Calculated properties

Crystal  Space group  System  measured  Functional  Remark  Result
CrB2  Cmmm  spins up-up-down-down  CrB2 (P6/mmm): density = 5.2 g/cm³ (ceramic, bulk density)  PBEsol  -  lattice constant a 2.934 Å; lattice constant b 5.102 Å; lattice constant c 2.999 Å; density 5.445 g/cm³; mean distance to the nearest neighbour 1.884 Å
iron cobalt selenide FeCo2Se4  C2/m  -  -  r2SCAN  -  density of states within about 0.2 eV of the Fermi level 0.496 states/eV per atom; spin polarisation near the Fermi level -39.64 %; largest spin moment on one atom 3.075 μB
Mn4N  Pm-3m  -  ordered moment = 3.7 μB (for Mn, 300 K, corner Mn site, neutron diffraction)  LDA  -  density of states within about 0.2 eV of the Fermi level 0.922 states/eV per atom; spin polarisation near the Fermi level 54.87 %; largest spin moment on one atom 2.619 μB
intermetallic W3Pt2Ni  P4/mmm  -  -  HSE06  -  elastic constant C33 520.7 GPa; elastic constant C44 195.9 GPa; Poisson's ratio (Hill average) 0.282; longitudinal speed of sound in a polycrystal 5.266 km/s; transverse speed of sound in a polycrystal 2.900 km/s; elastic Debye temperature 395.5 K
intermetallic MoRu6  C2/m  -1.6% biaxial strain in the (001) plane  -  r2SCAN  -  volume 13.7 Å³ per atom
Ag2In2STe3  C2  at 3 GPa  -  r2SCAN  -  volume 29.2 Å³ per atom
C7H9N  Fdd2  -  -  rVV10  doubtful  hole mass (harmonic mean over directions) 3.879 m_e
intermetallic CuAu2Sn4  C2/m  -  -  PBEsol  -  density of states within about 0.2 eV of the Fermi level 0.334 states/eV per atom